Compound & Symmetry & System & Theory & Remark & Result \\
\hline
HfO2 & Pca21 & Ta on Hf's site next to interstitial H, charge -1, spin 1/2, about C1 symmetry, nucleus: Ta with 1 H at 1.82 Å and 7 O at 2.02 to 2.73 Å, part of the defect and with the most spin & hybrid DFT (HSE06) & the electron may be partly the host's own & Voronoi atomic spin population ρ 0.674 electrons; s contribution to the site's PAW-sphere spin magnetisation 0.111 electrons; d-orbital spin population in the atom's PAW sphere 0.674 electrons; f-electron spin density integrated over the atomic PAW sphere 0.001 electrons \\
4H-SiC & P63mc & F on C's site next to Ge on Si's site, 4H polytype, charge 0, spin 1/2, on the hexagonal site of Si and the quasi-cubic site of C, about C1 symmetry, nucleus: F with 1 Si at 1.65 Å, part of the defect, 2.27 Å from the atom with the most spin & hybrid DFT (HSE06) & - & Voronoi atomic spin population ρ 0.018 electrons; s contribution to the site's PAW-sphere spin magnetisation 0.001 electrons; p contribution to the site's PAW-sphere spin magnetisation 0.005 electrons \\